Calculated properties

PBE0-D3(BJ) on r2SCAN+rVV10 geometries predicts that the reaction In-O + HCl → In-Cl + H-O of one molecule with one In-O bond in InGaZnO4 glass (one scissile bond of 2.12 Å picked for a low-energy TS, attacked In centre bearing 6 O, departing O bearing 1 Zn and 2 In at 116° and 138° to the scissile bond) (remark: a learned potential made the glass; the molecule falls apart with no barrier) has a calculated gap of the cell at Γ (in the product) of 3.37 eV.
one-shot HSE06 on r2SCAN+rVV10 orbitals and geometries predicts that a free-standing (111) film of 2 cation layers cut from polar orthorhombic (Pca21) HfO2 (polar axis c, with 4 × (O replaced by 2 F) on each face per 45 Å² cell) (remark: not checked against measurements) has an energy of the crystal that it was cut from relative to the bulk monoclinic (P21/c) phase of 71.9 meV per cation.
RPBE//rev-vdW-DF2 predicts that the reaction Ru(acac)2(CO)2* → Ru(acac)2(CO)* + CO* on Ru(0001) precovered with 3.8 NH per nm² (1.59 nm² cell, acac: acetylacetonate) (remark: any barrier to entering the layer is left out) has an energy of the transition state relative to the gas-phase reactant of 1.31 eV.
GGA-PBEsol predicts that the monoclinic P21/c polymorph of ZrO2 doped with aluminum (12.5% of metal sites, each cation plane normal to the polar phase's b axis filled before the adjacent one is started) and compensated by oxygen vacancies (3.12% of oxygen sites) (relaxed lattice, Zr28Al4O62 simulation cell) (remark: not checked against measurements; the polar phase is strongly distorted; the monoclinic phase is strongly distorted) has an energy relative to the polar Pca21 phase of -47.6 meV per formula unit.
HSE06 on r2SCAN geometries predicts that a Ga atom (with a share of the trapped electrons; neighbours O at 1.87, 1.91 and 1.96 Å; nearest metal Ga at 2.66 Å; 1.73 Å from the defect) at an O vacancy (charge 0; the missing O was bonded to 1 In and 2 Ga; nearest metals Ga at 1.5 Å, Ga at 1.7 Å, In at 2.2 Å, Ga at 3.5 Å and Ga at 3.6 Å) in a-In-Ga-O (cation ratio In:Ga = 1:5) (remark: such values missed their lab check; a learned potential made the glass) has a quadrupole coupling C_Q of ⁷¹Ga of 20.7 MHz and a field-gradient asymmetry η of 0.44.
r2SCAN+rVV10 gives antipolar orthorhombic (Pbca) Hf0.25Zr0.75O2 with Mg on 6.25% of the cation sites and compensating vacancies on 3.12% of the O sites (stress-free, one quasi-random Zr23Hf7Mg2O62 cell) a mean Bader charge of Mg of 1.77 e, a mean Bader charge of Zr of 2.68 e, a mean Bader charge of Hf of 2.72 e and a mean Bader charge of O of -1.36 e.
PBEsol on rescaled r2SCAN geometries gives a free-standing 1.87 nm thick (110) film of TaN (Fm-3m) (12 atomic layers, 300 K, current along [1-10]) (remark: not checked against measurements) a ballistic conductance per width of 13.8 G₀/nm, a ballistic conductance per cross-sectional area of 0.577 ×10¹⁵ S/m², a ratio to the bulk's ballistic conductance per area of 0.346, a ratio to the bulk's conductivity (at the same constant relaxation time) of 0.162 and a share of the ballistic conductance in the majority spin channel of 55 %.
DLPNO-CCSD(T)/CBS//B3LYP-D4 plus ωB97M-V/SMD solvation predicts that the aqueous cleavage of the Si-Si bond of Si(OH)3-SiH2CH3 (a cluster model of carbon-doped silicon) by water (associative mechanism in pure water, 3 extra explicit H2O, alternative to the lowest-energy path found) (remark: this method missed its lab check) has a Gibbs energy barrier at 25 °C (largest rise from the reactants or any minimum reached first) of 137.7 kJ/mol.